{"compound": "Ag2Cr2O7", "space_group": "P-1", "method": "DFT (r2SCAN)", "formation energy per atom [eV per atom]": -1.38, "expt.": "formation enthalpy -1218 kJ/mol (298 K)"}